Calculated properties

compound & symmetry & system & functional & result \\
\hline
B2 NiMn & Pm$\bar{3}$m & Li dopant on a Mn site (Li$_{Mn}$), on 1 of 16 sublattice sites & MACE-MPA-0 (machine-learned potential) & substitution energy 0.09 eV \\
SrMgSc$_2$Au$_4$ & R$\bar{3}$m & W dopant on a Sc site (W$_{Sc}$), on 1 of 8 sublattice sites & HSE06 & density of states within about 0.4 eV of the Fermi level 0.480 states/eV per atom \\
Cs$_4$Rb$_4$ZnHgBi$_4$ & C2/m & - & PET-MAD-S 1.6 (machine-learned potential) & bulk modulus 9 GPa \\
Nb2RuAl3 & P63/mmc & - & HSE06 & calculated band gap 0.00 eV \\
MnCo$_5$Ga$_4$ & P4/mmm & (1 0 1) surface, 11.1 Å thick film & PBEsol & work function 4.13 eV \\
Pt$_2$CuAl & P4/mmm & Cd dopant on an Al site (Cd$_{Al}$), on 1 of 8 sublattice sites & r2SCAN & density of states within about 0.4 eV of the Fermi level 0.225 states/eV per atom \\
Cs$_2$TaBr$_2$I$_4$ & C2/m & (1 1 0) surface, 6.4 Å thick film & HSE06 & work function 3.83 eV \\
GdCuS$_2$ & P2$_1$/c & (1 1 0) surface, 9.3 Å thick film & HSE12s & net moment 1.75 μB per atom \\